When MoO2Cl2 adsorbed on a full inhibitor layer of (dimethylamino)dimethyl(octyl)silane (bound by SiMe2(nOct)(NMe2) → SiC12H28N* + ½ H2; 2.6 per nm²), less one molecule per cell, on clean (110) surface of molybdenum (A = 1.54 nm² per cell) is calculated with transition-state theory on r2SCAN+rVV10 (remark: not checked against measurements; it binds more strongly between the inhibitors; the adsorbed precursor is ionized, so this holds only at about one per cell; with estimated vibrations), the log10 of the frequency factor for molecular desorption in s⁻¹ at 400 °C is 16.4.
When the reaction [C6H5O]* + Ru(tmm)(CO)3 → [C6H5O]Ru(tmm)(CO)2* + CO (Ru(tmm)(CO)3 = tricarbonyl(trimethylenemethane)ruthenium) at a full inhibitor layer of phenol (bound by phenol + OH* → C6H5O* + H2O; 4.1 per nm²), less one molecule per cell, on amorphous SiO2 with 4.1 OH per nm² (1.45 nm² cell, gas at 10 Pa) is calculated with transition-state theory on HSE06-D3(BJ)//r2SCAN+rVV10 (remark: not checked against measurements; from a constrained structure, not a true saddle; one patch of a glass that a learned potential made; the slab has a lower form; with estimated vibrations), the activation energy for reaction out of the adsorbed state from the Arrhenius equation at 250 °C is 2.57 eV, the decadic logarithm of the rate coefficient in s⁻¹ for reaction out of the adsorbed state at 250 °C is -12.8, the log10 kr (reverse reaction, kr in s⁻¹) at 250 °C is 10.9 and the log10 γ (γ = reaction probability per collision) at 250 °C is -25.0.
We ran transition-state theory on r2SCAN+rVV10 on the reaction [C2H5O]* + HfCl4 → Cl* + [C2H5O]HfCl3 at a full inhibitor layer of ethanol (bound by EtOH → C2H5O* + ½ H2; 6.7 per nm²) on TiN(100) (clean surface) (10 Pa gas pressure, 1.78 nm² cell) (remark: not checked against measurements; from a constrained structure, not a true saddle; the constraint may raise the top; with estimated vibrations) and found that its log10 of the first-order pre-exponential factor for reaction of the adsorbed species in s⁻¹ at 250 °C is 11.6 and its decadic logarithm of the rate coefficient in s⁻¹ for reaction out of the adsorbed state at 250 °C is -3.5.
We ran transition-state theory on r2SCAN+rVV10 on MoCl5 adsorbed on a full inhibitor layer of butanal (bound by butanal + H* → C4H9O*; 3.0 per nm²), less one molecule per cell, on monoclinic ZrO2(-111), hydroxylated (4.5 bridging OH per nm²) (10 Pa gas pressure, 1.33 nm² cell) (remark: not checked against measurements; with estimated vibrations) and found that its common logarithm of the fraction of sites occupied by the intact molecule at equilibrium at 400 °C, disregarding reactions is -2.7.
When the reaction Hf(NMe2)4 → HfC8H24N4(H)* (in which the surface's O-H bond parts, with what it took from the surface in brackets; Hf(NMe2)4 = tetrakis(dimethylamido)hafnium) at a full inhibitor layer of (3-aminopropyl)triethoxysilane (bound by APTES + H* → SiC7H18NO2* + C2H6O; 1.7 per nm²), less one molecule per cell, on amorphous HfO2 with 6.7 OH per 100 Å² of surface (10 Pa gas pressure, 1.19 nm² cell) is calculated with transition-state theory on optB88-vdW//r2SCAN+rVV10 (remark: not checked against measurements; from a constrained structure, not a true saddle; one patch of a glass that a learned potential made; the reference layer relaxed to a lower form; with estimated vibrations), the decadic logarithm of the rate coefficient in s⁻¹ for reaction out of the adsorbed state at 250 °C is 9.4.
We ran r2SCAN+rVV10 on the reaction MoCl3(μ-O)* + H2 → MoHCl2(μ-O)* + HCl on Si(100)-(2×1), with one H on each dimer atom, carrying the product of MoOCl4 → MoOCl3* + Cl* (opening one of the surface's Si-Si bonds) (A = 1.18 nm² per cell) (remark: not checked against measurements; the precursor's own reaction is doubtful) and found that its ΔE, separated reactants → separated products is 0.93 eV.
We ran transition-state theory on ωB97M-V//r2SCAN+rVV10 on the reaction Ru(chd)(CO)2* + H2 → Ru(chd)(CO)2(H2) (which leaves the surface) on amorphous Al2O3 at an OH density of 7.2 per nm² with adsorbed Ru(chd)(CO)2*, formed by loss of CO from Ru(chd)(CO)3 (10 Pa gas pressure, 1.11 nm² cell) (remark: not checked against measurements; one patch of a glass that a learned potential made; the saddle may be that of another motion; the slab has a lower form) and found that its activation energy for reaction out of the adsorbed state from the Arrhenius equation at 250 °C is 0.75 eV, its decadic logarithm of the rate coefficient in s⁻¹ for reaction out of the adsorbed state at 250 °C is 5.2, its log10 kr (reverse reaction, kr in s⁻¹) at 250 °C is 7.1 and its log10 γ (γ = reaction probability per collision) at 250 °C is -7.7.
When the reaction Mo(cht)(CO)3 → Mo(cht)(CO)2* + CO* (Mo(cht)(CO)3 = tricarbonyl(cycloheptatriene)molybdenum) at a full inhibitor layer of butanal (bound by butanal → C4H7O* + ½ H2; 4.0 per nm²) on bare W(110) (1.48 nm² cell) is calculated with rev-vdW-DF2//r2SCAN+rVV10 (remark: not checked against measurements; the inhibitors move aside, over an unknown barrier), the energy of the adsorbed products relative to the separated reactants is 0.05 eV.